Calculated properties

Calculations on Ge on Co's site in hcp Co [P63/mmc] with PBEsol (remark: the same calculation in RPBE missed its lab check) yield a P_min, lowest principal value of the elastic dipole tensor Pij (P > 0 for expansion) of 2.6 eV, a second-largest principal component of the elastic dipole tensor (positive if the defect expands the lattice) of 2.6 eV and a largest principal value of the elastic dipole tensor (positive for lattice expansion) of 3.1 eV.

With DD-r2SCAN, we obtain for the H_i–Zn_Ga center in InGaZnO4 [P2/m, monoclinic] (cation-ordered phase, lowest-total-energy configuration at each defect charge) (remark: the supercell may bias an open shell's anisotropy; not checked against measurements) a lowest principal value of the defect elastic dipole, q = +1, Fermi energy at the valence-band maximum (expansion positive) of 7.5 eV, a middle eigenvalue of the elastic dipole tensor, charge state +1, EF at the valence band maximum (positive for lattice expansion) of 8.6 eV and a largest eigenvalue of the defect force-dipole tensor at charge +1, with the Fermi level at the valence band edge (positive when the defect expands the lattice) of 15.3 eV.

With r2SCAN, we obtain for the V_C–B_C center in C [Fd-3m, cubic] (lowest formation energy configuration for each q) a minimum principal component of the elastic dipole tensor for q = 0 (positive = expansive) of -2.4 eV, an intermediate principal elastic dipole component, charge 0 (sign convention: positive = expansive) of 3.3 eV and a highest principal component of the elastic dipole tensor, P_max (charge state 0, positive for expansion of the host) of 12.5 eV.

Calculations on the O_N–C_Si center in beta-Si3N4 [P6_3/m, hexagonal] (lowest formation energy configuration for each q) with DD-r2SCAN (remark: not checked against measurements) yield a lowest principal value of the defect elastic dipole, q = +1, Fermi energy at the valence-band maximum (expansion positive) of -21.6 eV, a middle eigenvalue of the elastic dipole tensor, charge state +1, EF at the valence band maximum (positive for lattice expansion) of -13.0 eV and a largest eigenvalue of the defect force-dipole tensor at charge +1, with the Fermi level at the valence band edge (positive when the defect expands the lattice) of 2.4 eV.

With HSE06, we obtain for a vacancy of O next to a vacancy of O in monoclinic HfO2 [P21/c] (in its lowest form at each charge) (remark: not checked against measurements) a minimum principal component of the elastic dipole tensor for q = 0 (positive = expansive) of -4.6 eV, an intermediate principal elastic dipole component, charge 0 (sign convention: positive = expansive) of -1.9 eV and a highest principal component of the elastic dipole tensor, P_max (charge state 0, positive for expansion of the host) of -0.9 eV.

Calculations on the V_B–C_B center in cubic BN (lowest formation energy configuration for each q) with HSE06 (remark: not checked against measurements) yield a lowest principal value of the defect elastic dipole, q = -2, Fermi energy at the valence-band maximum (expansion positive) of 1.5 eV, a middle eigenvalue of the elastic dipole tensor, charge state -2, EF at the valence band maximum (positive for lattice expansion) of 3.1 eV and a largest eigenvalue of the defect force-dipole tensor at charge -2, with the Fermi level at the valence band edge (positive when the defect expands the lattice) of 5.3 eV.

Calculations on the point defect B_Be in wurtzite BeO [P6_3mc, hexagonal] (lowest formation energy configuration for each q) with r2SCAN (remark: not checked against measurements) yield a lowest principal value of the defect elastic dipole, q = -3, Fermi energy at the valence-band maximum (expansion positive) of 12.5 eV, a middle eigenvalue of the elastic dipole tensor, charge state -3, EF at the valence band maximum (positive for lattice expansion) of 27.0 eV and a largest eigenvalue of the defect force-dipole tensor at charge -3, with the Fermi level at the valence band edge (positive when the defect expands the lattice) of 46.1 eV.

With DD-r2SCAN, we obtain for the point defect V_O in cubic In2O3 (lowest formation energy configuration for each q) (remark: the supercell may bias an open shell's anisotropy; not checked against measurements) a lowest principal value of the defect elastic dipole, q = +1, Fermi energy at the valence-band maximum (expansion positive) of 0.3 eV, a middle eigenvalue of the elastic dipole tensor, charge state +1, EF at the valence band maximum (positive for lattice expansion) of 2.4 eV and a largest eigenvalue of the defect force-dipole tensor at charge +1, with the Fermi level at the valence band edge (positive when the defect expands the lattice) of 3.8 eV.

With HSE06, we obtain for Pt on Hf's site in HfZrO4 [Pc] (an ordered alloy, in its lowest form at each charge) (remark: the supercell may bias an open shell's anisotropy; not checked against measurements) a lowest principal value of the defect elastic dipole, q = -1, Fermi energy at the valence-band maximum (expansion positive) of -3.0 eV, a middle eigenvalue of the elastic dipole tensor, charge state -1, EF at the valence band maximum (positive for lattice expansion) of 1.0 eV and a largest eigenvalue of the defect force-dipole tensor at charge -1, with the Fermi level at the valence band edge (positive when the defect expands the lattice) of 8.7 eV.

With DD-r2SCAN, we obtain for the Ti_Ga–N_O center in β-Ga2O3 (lowest formation energy configuration for each q) (remark: the pair may not be bound; the supercell may bias an open shell's anisotropy; not checked against measurements) a lowest principal value of the defect elastic dipole, q = +1, Fermi energy at the valence-band maximum (expansion positive) of 2.8 eV, a middle eigenvalue of the elastic dipole tensor, charge state +1, EF at the valence band maximum (positive for lattice expansion) of 5.0 eV and a largest eigenvalue of the defect force-dipole tensor at charge +1, with the Fermi level at the valence band edge (positive when the defect expands the lattice) of 5.4 eV.

Calculations on the O_i–H_i center in zincblende SiGe (alloy with ordered site occupancies, energetically preferred defect structure taken separately for each charge) with r2SCAN (remark: not checked against measurements) yield a lowest principal value of the defect elastic dipole, q = +1, Fermi energy at the valence-band maximum (expansion positive) of 3.9 eV, a middle eigenvalue of the elastic dipole tensor, charge state +1, EF at the valence band maximum (positive for lattice expansion) of 4.9 eV and a largest eigenvalue of the defect force-dipole tensor at charge +1, with the Fermi level at the valence band edge (positive when the defect expands the lattice) of 17.7 eV.

Calculations on the H_i–F_i center in quartz (SiO2) [P3_221, trigonal] (lowest formation energy configuration for each q) with r2SCAN (remark: not checked against measurements) yield a minimum principal component of the elastic dipole tensor for q = 0 (positive = expansive) of 2.9 eV, an intermediate principal elastic dipole component, charge 0 (sign convention: positive = expansive) of 7.9 eV and a highest principal component of the elastic dipole tensor, P_max (charge state 0, positive for expansion of the host) of 10.8 eV.

Calculations on a vacancy of Ga in CuAu-I ordered InGaAs2 [P-4m2] (an ordered alloy, in its lowest form at each charge) with DD-r2SCAN (remark: not checked against measurements) yield a lowest principal value of the defect elastic dipole, q = -3, Fermi energy at the valence-band maximum (expansion positive) of -6.8 eV, a middle eigenvalue of the elastic dipole tensor, charge state -3, EF at the valence band maximum (positive for lattice expansion) of -6.8 eV and a largest eigenvalue of the defect force-dipole tensor at charge -3, with the Fermi level at the valence band edge (positive when the defect expands the lattice) of -1.3 eV.

Calculations on the H_i–V_N center in GaN (lowest formation energy configuration for each q) with DD-r2SCAN (remark: not checked against measurements) yield a minimum principal component of the elastic dipole tensor for q = 0 (positive = expansive) of -3.4 eV, an intermediate principal elastic dipole component, charge 0 (sign convention: positive = expansive) of 0.1 eV and a highest principal component of the elastic dipole tensor, P_max (charge state 0, positive for expansion of the host) of 10.2 eV.

Calculations on the V_Si–As_Si center in Si (lowest formation energy configuration for each q) with HSEsol (remark: the spin is unsure) yield a lowest principal value of the defect elastic dipole, q = -1, Fermi energy at the valence-band maximum (expansion positive) of -29.8 eV, a middle eigenvalue of the elastic dipole tensor, charge state -1, EF at the valence band maximum (positive for lattice expansion) of -10.3 eV and a largest eigenvalue of the defect force-dipole tensor at charge -1, with the Fermi level at the valence band edge (positive when the defect expands the lattice) of -4.8 eV.

With HSE06, we obtain for the point defect Ag_i in 4H-SiC (at the global minimum of its migration energy profile) (remark: a rival form or path lies close; not checked against measurements) a lowest principal value of the defect elastic dipole, q = +1, Fermi energy at the valence-band maximum (expansion positive) of 21.9 eV, a middle eigenvalue of the elastic dipole tensor, charge state +1, EF at the valence band maximum (positive for lattice expansion) of 29.1 eV and a largest eigenvalue of the defect force-dipole tensor at charge +1, with the Fermi level at the valence band edge (positive when the defect expands the lattice) of 29.1 eV.

With PBEsol, we obtain for the V_Y–Ti_Y center in cubic Y2O3 [Ia-3, cubic] (at the global minimum of its migration energy profile) (remark: a rival form or path lies close; not checked against measurements) a lowest principal value of the defect elastic dipole, q = -2, Fermi energy at the valence-band maximum (expansion positive) of -9.4 eV, a middle eigenvalue of the elastic dipole tensor, charge state -2, EF at the valence band maximum (positive for lattice expansion) of -3.6 eV and a largest eigenvalue of the defect force-dipole tensor at charge -2, with the Fermi level at the valence band edge (positive when the defect expands the lattice) of 2.9 eV.

Calculations on the point defect Na_Al in α-Al2O3 [R-3c, rhombohedral] (lowest formation energy configuration for each q) with DD-r2SCAN (remark: not checked against measurements) yield a lowest principal value of the defect elastic dipole, q = -2, Fermi energy at the valence-band maximum (expansion positive) of 3.6 eV, a middle eigenvalue of the elastic dipole tensor, charge state -2, EF at the valence band maximum (positive for lattice expansion) of 23.5 eV and a largest eigenvalue of the defect force-dipole tensor at charge -2, with the Fermi level at the valence band edge (positive when the defect expands the lattice) of 23.5 eV.

With DD-r2SCAN, we obtain for the point defect Ir_Zr in monoclinic ZrO2 [P2_1/c, monoclinic] (lowest formation energy configuration for each q) (remark: not checked against measurements) a lowest principal value of the defect elastic dipole, q = -1, Fermi energy at the valence-band maximum (expansion positive) of -7.6 eV, a middle eigenvalue of the elastic dipole tensor, charge state -1, EF at the valence band maximum (positive for lattice expansion) of 0.8 eV and a largest eigenvalue of the defect force-dipole tensor at charge -1, with the Fermi level at the valence band edge (positive when the defect expands the lattice) of 6.3 eV.

With PBEsol, we obtain for the V_Ga–Y_Ga center in GaAs (at the global minimum of its migration energy profile) (remark: the same calculation in r2SCAN missed its lab check) a lowest principal value of the defect elastic dipole, q = -3, Fermi energy at the valence-band maximum (expansion positive) of -7.6 eV, a middle eigenvalue of the elastic dipole tensor, charge state -3, EF at the valence band maximum (positive for lattice expansion) of 0.0 eV and a largest eigenvalue of the defect force-dipole tensor at charge -3, with the Fermi level at the valence band edge (positive when the defect expands the lattice) of 0.3 eV.

Calculations on Ni on Si's site in Si2N2O [Cmc21] (in its lowest form at each charge) with HSE06 (remark: the supercell may bias an open shell's anisotropy; not checked against measurements) yield a lowest principal value of the defect elastic dipole, q = -2, Fermi energy at the valence-band maximum (expansion positive) of 8.5 eV, a middle eigenvalue of the elastic dipole tensor, charge state -2, EF at the valence band maximum (positive for lattice expansion) of 11.8 eV and a largest eigenvalue of the defect force-dipole tensor at charge -2, with the Fermi level at the valence band edge (positive when the defect expands the lattice) of 19.2 eV.

Calculations on the point defect P_Al in AlN (lowest formation energy configuration for each q) with HSE06 (remark: not checked against measurements) yield a minimum principal component of the elastic dipole tensor for q = 0 (positive = expansive) of -0.9 eV, an intermediate principal elastic dipole component, charge 0 (sign convention: positive = expansive) of -0.9 eV and a highest principal component of the elastic dipole tensor, P_max (charge state 0, positive for expansion of the host) of 13.9 eV.

Calculations on the V_Ge–F_O center in α-quartz GeO2 (lowest formation energy configuration for each q) with r2SCAN (remark: not checked against measurements) yield a lowest principal value of the defect elastic dipole, q = -1, Fermi energy at the valence-band maximum (expansion positive) of -10.2 eV, a middle eigenvalue of the elastic dipole tensor, charge state -1, EF at the valence band maximum (positive for lattice expansion) of -1.3 eV and a largest eigenvalue of the defect force-dipole tensor at charge -1, with the Fermi level at the valence band edge (positive when the defect expands the lattice) of 2.7 eV.

With DD-r2SCAN, we obtain for the point defect Sb_La in hexagonal La2O3 (lowest formation energy configuration for each q) (remark: not checked against measurements) a lowest principal value of the defect elastic dipole, q = +2, Fermi energy at the valence-band maximum (expansion positive) of -6.9 eV, a middle eigenvalue of the elastic dipole tensor, charge state +2, EF at the valence band maximum (positive for lattice expansion) of -6.5 eV and a largest eigenvalue of the defect force-dipole tensor at charge +2, with the Fermi level at the valence band edge (positive when the defect expands the lattice) of 3.9 eV.